1. Si [Fd-3m], ordered alloy with Sn on 1 of 32 Si sites, neutral Si31Sn cell of symmetry I-43m, in shear on (111) along [11-2], other stresses relaxed: r²SCAN strain normal to the plane (at 42% shear strain) -2.0 %
2. hydroxyl-terminated α-Al2O3(0001) (15.3 μ-OH/nm²), band of the skeletal bend at CH bonded to two C and Hf (mixed with the skeletal bend at Hf bonded to six C and four O; bend of CH bonded to two C and Hf; the higher in wavenumber of 2 such; one mode per cell) at the reacting site after the step O-H* + Hf(MeCp)2Me(OMe) → O-Hf(MeCp)2(OMe)* + CH4, cell covering 1.4 square nanometres: GGA-PBEsol (remark: not checked against measurements; the product may have lower forms) infrared intensity (per cell, field normal to the surface) 0.0 km/mol
3. amorphous SiO2 with 4.1 OH per nm², band of the O-H stretch of weakly hydrogen-bonded OH bonded to Si (one mode per cell) at the reacting site after the step O-H* + SiMe3Cl → O-SiMe3* + HCl, 1.5 nm² cell: rev-vdW-DF2 (remark: one small patch, and a learned potential made the glass; the product may have lower forms) mean length of the stretching bonds 0.973 Å
4. a-InGaZnO4 (cooling rate 270 K/ps), O atom (bonded to 2 In, 1 Ga and 1 Zn; 3.00 Å from the defect) at interstitial H (charge +1; as a hydroxyl; nearest metals Zn at 2.6 Å, Ga at 2.7 Å, In at 2.7 Å, Zn at 2.7 Å and Zn at 2.8 Å): r²SCAN (remark: such values missed their lab check; a learned potential made the glass) quadrupole coupling C_Q of ¹⁷O -2.56 MHz, field-gradient asymmetry η 0.63
5. unsupported (-101) nanosheet comprising 8 cationic layers of m-Hf0.5Zr0.5O2 (P21/c), Hf/Zr in alternate layers, double-sided adsorption, 1 H2O per side, cell area 35 Å²: one-shot HSE06 on r2SCAN+rVV10 orbitals and geometries (remark: not checked against measurements; sensitive to the arrangement of H) change in ionisation energy from the bare film (from the bulk band edge, mean of both faces) 0.26 eV
6. B segregant at the coincidence interface between Ir(111) and β-Si3N4(0001), solute coverage 1 atom per 1.60 nm², 25:3 coincidence cell, 30° rotation, Si3N4 strained 3.2% and 3.2%: GGA-PBEsol (remark: the same calculation in r2SCAN missed its lab check; an idealized interface, with no sites tried inside the Si3N4; the fracture surfaces are metastable) Rice-Wang change in the work of separation per solute atom (negative if embrittling) (solute on the Ir fracture surface) 1.29 eV
7. Ti(CH3)Cl3* on Si-terminated C54-TiSi2(111): detailed balance with unit sticking on rev-vdW-DF2 (remark: this method missed its lab check on binding energies; some starts fell apart, so it may be short-lived) log10 of the desorption rate constant in s⁻¹ (200 °C) 7.0, log10 of the desorption rate constant in s⁻¹ (300 °C) 8.9, log10 of the desorption rate constant in s⁻¹ (400 °C) 10.1
8. (11-20) 180° domain wall in wurtzite Al0.750In0.250N, armchair 180° wall, one random site decoration, 240 sites: r2SCAN+rVV10 lattice constant a (of a single domain) 3.206 Å, lattice constant c (of a single domain) 5.170 Å